{"formula": "B5P2AsSb2", "sg": "C2", "case": "(100) surface, 15.3 Å film", "xc": "HISS", "remark": "doubtful: it includes the strain energy of another functional's geometry", "surface energy σ [J/m²]": 2.2}
{"formula": "ScInO", "sg": "#166", "case": "(11-20) surface plane, 10.3 Å film", "xc": "r2SCAN", "surface energy σ [J/m²]": 0.9}
{"formula": "ordered CdS0.2Se0.8", "sg": "#71", "case": "(100) surface plane, 3.9 Å film", "xc": "PBEsol", "surface energy σ [J/m²]": 0.4}
{"formula": "Pb2O3", "sg": "#14", "case": "(001) surface plane, 14.4 Å film", "xc": "r2SCAN+rVV10", "surface energy σ [J/m²]": 0.9}
{"formula": "SrRuRhP2", "sg": "#119", "case": "(100) surface plane, 3.9 Å film", "xc": "PBEsol", "surface energy σ [J/m²]": 1.5}
{"formula": "Ba2OsH6", "sg": "#225", "case": "(111) surface plane, 9.2 Å film", "xc": "PBEsol", "surface energy σ [J/m²]": 0.4}
{"formula": "Sc4Pt2CuZn", "sg": "#166", "case": "(11-20) surface plane, 9.2 Å film", "xc": "MACE-MPA-0 (machine-learned potential)", "surface energy σ [J/m²]": 1.1}
{"formula": "La5Cu4Zn", "sg": "#123", "case": "(110) surface plane, 7.6 Å film", "xc": "r2SCAN", "surface energy σ [J/m²]": 0.9}
{"formula": "SrAgZnSi2", "sg": "I-4m2", "case": "(100) surface, 4.3 Å film", "xc": "HSE06", "remark": "doubtful: it includes the strain energy of another functional's geometry", "surface energy σ [J/m²]": 1.0}
{"formula": "Hf4IrAs", "sg": "#124", "case": "(101) surface plane, 6.3 Å film", "xc": "LDA", "remark": "doubtful: it includes the strain energy of another functional's geometry", "surface energy σ [J/m²]": 2.1}
{"formula": "ScPtSn", "sg": "#186", "case": "(10-10) surface plane, 7.8 Å film", "xc": "MACE-MPA-0 (machine-learned potential)", "surface energy σ [J/m²]": 1.4}
{"formula": "Ag5BiTe6", "sg": "C2/m", "case": "(010) surface, 18.6 Å film", "xc": "PBEsol", "surface energy σ [J/m²]": 0.5}